First-principles data

* Os2TiGe in Fm-3m: HSE06 hybrid DFT (remark: doubtful) calculated smallest direct gap 0.744 eV
* AuFrS in Cmcm: PBEsol+SOC calculated smallest direct gap 1.297 eV
* PdRb2F3Cl in Amm2: WC calculated smallest direct gap 1.697 eV
* Al6PAs2Sb3 in P3m1: M05 calculated smallest direct gap 1.578 eV
* SrBaSe2O6 in R-3, +1% uniaxial strain parallel to [1-100]: DFT (PBEsol) calculated smallest direct gap 4.362 eV
* HgCs2Br3Cl in Cm: HSE06 hybrid DFT calculated smallest direct gap 3.572 eV
* SiBr3 in R-3: evGW@r²SCAN calculated smallest direct gap 7.715 eV
* HgCdTe2 in Pmn2_1, at a pressure of 1 GPa: PBEsol+D3(BJ) (remark: doubtful: the gap is so narrow that the bands may be crossed or inverted) calculated smallest direct gap 0.027 eV